DFT results

With optB86b-vdW, we obtain for V₆SnSb in Pm3̄ a density of states N(E) averaged over approximately E_F ± 0.2 eV of 1.222 states/eV per atom.
With r2SCAN meta-GGA, we obtain for Co₂Fe in C2/c (uniaxial [010] strain of +1.2%) a density of states N(E) averaged over approximately E_F ± 0.2 eV of 0.855 states/eV per atom, a spin polarization P close to the Fermi level of -71.84 % and a maximum atom-resolved spin moment of 2.817 μB.
Calculations on 4H-Ag in P63/mmc (-1% biaxial strain in the (0001) plane) with r2SCAN meta-GGA yield a density of states N(E) averaged over approximately E_F ± 0.2 eV of 0.264 states/eV per atom, a mean magnitude of the group velocity on the Fermi surface of 14.29 10⁵ m/s and an average in-plane stress (tensile positive) of -1.983 GPa.
With DFT (PBEsol), we obtain for Ti₂GaN in R3m a density of states N(E) averaged over approximately E_F ± 0.2 eV of 0.463 states/eV per atom, a mean magnitude of the group velocity on the Fermi surface of 3.320 10⁵ m/s, a G_VRH of 116.9 GPa, a Young's modulus (Voigt–Reuss–Hill average) of 285.2 GPa, a c11 of 326.8 GPa and a c12 of 83.02 GPa.